Simulation summary

HSE06 gives the Au_Si-Fe_i complex in c-silicon (charge +1, spin 1, about Cs symmetry, nucleus: Si with 4 Si at 2.35 to 2.36 Å, 4.94 Å from the atom with the most spin) (remark: may be spin-contaminated) an integrated spin magnetization in the atom's Voronoi volume of -0.029 electrons, a site-projected net spin of s character (PAW sphere) of -0.003 electrons and a p-projected spin magnetization within the atom's PAW sphere of -0.013 electrons.
PBEsol ΔSCF on r2SCAN+rVV10 geometries predicts that a surface Ta atom (bonded to H and 10 Ta, and to Si of the adsorbate; 0.1 Å above the adsorbate-free surface's top heavy atom; Ta-Ta 2.77 to 3.61 Å, Ta-adsorbate Si 2.54 Å; one of 2 alike) beside reacted Si2H6 (split into H2Si2 (on Ta) and 4 × H (on Ta)) on adsorbate-free Ta(110) (at a coverage of 0.81/nm²) (remark: its lab check passed, but had no case like this; other products may be lower) has a Ta 4f7/2 core-level binding energy relative to EF (calibrated against one experimental peak) of 21.82 eV and a XPS chemical shift of Ta 4f7/2 from the substrate component of 0.25 eV.
LAK on r2SCAN geometries gives an O atom (bonded to 1 In, 1 Ga and 2 Zn at 1.90 to 2.17 Å) in amorphous 5:1:3 indium-gallium-zinc oxide (non-defective cell, melt-quench realization 6) (remark: such values missed their lab check; a learned potential made the glass) a NQCC C_Q for ¹⁷O of 2.68 MHz.
RPBE + harmonic transition-state theory on rescaled r2SCAN geometries and vibrations predicts that migration of the B interstitial in tungsten carbide (WC) (space group P-6m2, hexagonal) (via kick-out of C by B, along [001], the slowest diffusion direction) (remark: not checked against measurements; a lower path may have been missed) has a log10 diffusivity (m²/s, T = 100 °C) of -76.2, a log10 diffusivity (m²/s, T = 400 °C) of -44.8, a log10 diffusivity (m²/s, T = 800 °C) of -30.2, a diffusion activation energy Q (from the slope of the Arrhenius plot at 400 °C) of 5.21 eV and a log₁₀[D₀/(m² s⁻¹)] at 400 °C of -5.8.
r2SCAN with half a core hole predicts that an O atom (neighbours In at 2.06 Å (which has 5 O), In at 2.08 Å (4 O), In at 2.09 Å (5 O)) in amorphous indium-zinc oxide (1:2 In:Zn) (no defects, quench #2, broadening = 1 eV, energy calibrated to expt. ZnO peak) (remark: such values missed their lab check; a learned potential made the glass) has an O K-edge absorption onset at a cross section of 0.25 Mb of 531.37 eV, a center of gravity of the O K-edge absorption from 528 to 548 eV of 538.28 eV, an O K-edge XANES peak energy (peak 1 of 2) of 533.4 eV and an absorption peak position E_peak at the O K edge (peak 2 of 2) of 537.0 eV.
LAK on r2SCAN geometries predicts that an O atom (bonded to 1 In, 1 Ga and 1 Zn; 2.08 Å from the defect) at interstitial H (charge -1; as a hydroxyl; nearest metals In at 2.7 Å, Zn at 2.7 Å, Ga at 2.8 Å, Zn at 2.8 Å and Zn at 3.3 Å) in amorphous 5:1:6 indium-gallium-zinc oxide (remark: such values missed their lab check; a learned potential made the glass; it may ionize in a larger cell; metals trap two of the electrons, and in HSE06 such forms are almost never as stable as charge +1) has a NQCC C_Q for ¹⁷O of 3.96 MHz.
rev-vdW-DF2 gives the SiH3N(CH3)2* → SiH2N(CH3)2* + H* step on Si-terminated Mo3Si(110) at a PF3 precoverage of 3.7 nm⁻² (1.35 nm² surface supercell) (remark: the layer rearranges into a higher form than its reference, and a lower one may exist) a d(Si–H) at the transition state for the bond being cleaved of 2.28 angstrom, an imaginary frequency of the transition state (magnitude, rigid slab) of 503 cm⁻¹, a net adsorbate charge at the transition state from Bader analysis of -0.48 e and a ZPE correction to the forward barrier of -0.07 eV.
r2SCAN+rVV10 gives the removal of one surface atom as H2O(g) on HBr-adsorbed a-InGaZnO4 (7.7 HBr/nm², initially bare surface) (surface unit cell of 1.16 nm²) (remark: not checked against measurements; a rebuilt layer, which a real surface needn't reach; an upper bound; one patch of a glass that a learned potential made) a removal energy at the easiest site found, with any ligands taken from the surface of 1.04 eV.
ωB97M-V//ωB97X-D3(BJ) gives the reaction of SiCl(CH3)(OCH3)2 with CH3OH to form SiCl(OCH3)3 and CH4 in the gas phase (remark: this method missed its lab check on activation energies) an enthalpic barrier at 298 K from infinitely separated reactants along the singlet reaction path of 152.6 kJ mol⁻¹.
LAK on r2SCAN geometries gives an O atom (bonded to 1 In and 3 Ga at 1.87 to 2.65 Å) in amorphous indium-gallium oxide (1:5 In:Ga) (non-defective cell, melt-quench realization 3) (remark: such values missed their lab check; a learned potential made the glass) a NQCC C_Q for ¹⁷O of 2.76 MHz.
rev-vdW-DF2 gives NF3 adsorbed on bare Ni(111) (coverage 1.20 per nm², reacted: split into NF (on Ni) and 2 × F (on Ni), 2 F-N bonds opened) (remark: the same calculation in r2SCAN+rVV10 missed its lab check; other products may be lower) an E_ads for reactive adsorption from the gas phase (negative if exothermic) of -5.20 eV.
LDA gives tetragonal (P42/nmc) HfO2 with Al on 6.25% of the cation sites and Ta on 6.25% of the cation sites (clamped to the polar phase's (001) plane at -2% biaxial strain, in its own lowest orientation, one quasi-random Hf28Al2Ta2O64 cell) (remark: the same calculation in r2SCAN+rVV10 missed its lab check; the tetragonal cell is distorted, and is tetragonal only on average) an energy relative to the polar orthorhombic Pca2_1 film of 17.9 meV per formula unit.
HSE06 gives a Si vacancy near the interface of SiO2 on the (11-20) face of 4H-SiC (4-fold C-coordinated site in 4H-SiC, 2.3 Å away from interface 1) (remark: one site in one model; the defect moves or rebonds away from this site; this method missed its lab check; includes rebonding) a vertical (-1 → -2) level relative to the valence band maximum of 4H-SiC of 3.73 eV, a Franck-Condon relaxation energy in charge state -2 after the vertical transition from -1 of 0.81 eV, a vertical (-2 → -1) level relative to the valence band maximum of 4H-SiC of 2.19 eV, a Franck-Condon relaxation energy in charge state -1 after the vertical transition from -2 of 0.73 eV and a ΔQ (-1/-2) of 10.7 amu^½ Å.
HSE06 on r2SCAN geometries gives an O atom (bonded to 2 Ga and 1 Zn; 2.88 Å from the defect) at an O vacancy (charge +2; the missing O was bonded to 3 Ga; nearest metals Ga at 1.7 Å, Ga at 1.9 Å, Ga at 2.5 Å, Ga at 3.3 Å and Zn at 3.3 Å) in amorphous gallium-zinc oxide (2:1 Ga:Zn) (remark: such values missed their lab check; a learned potential made the glass; includes a lasting rearrangement of the glass) a NQCC C_Q for ¹⁷O of 4.89 MHz.
optB88-vdW//rev-vdW-DF2 gives the net deposition reaction WCl5 (g) + 5⁄4 CH3OH (g) -> W (s) + 5⁄4 CO (g) + 5 HCl (g) (remark: this method missed its lab check, putting depositions too far uphill) an electronic energy of reaction of 2.92 eV, a reaction free energy ΔG(T = 200 °C, pi = 1 bar for each gas) of -0.11 eV, a reaction free energy ΔG(T = 300 °C, pi = 1 bar for each gas) of -0.63 eV and a reaction free energy ΔG(T = 400 °C, pi = 1 bar for each gas) of -1.15 eV.
transition-state theory on rev-vdW-DF2//r2SCAN+rVV10 predicts that the reaction C3H7* → H* + C3H6(g) (β-hydride elimination; the group's β H atom goes to a surface Ge atom that is two bonds from its site) at the two atoms of one dimer (Ge-C3H7 and Ge-H) on Ge(001)-(2×1), bare except at the reaction site (surface cell area 2.56 nm²) (remark: not checked against measurements; the products lie above the transition state) has a log10 of the rate constant in s⁻¹ at 300 °C of 0.8, a log10 of the rate constant in s⁻¹ at 400 °C of 2.6 and a log10 of the rate constant in s⁻¹ at 500 °C of 3.9.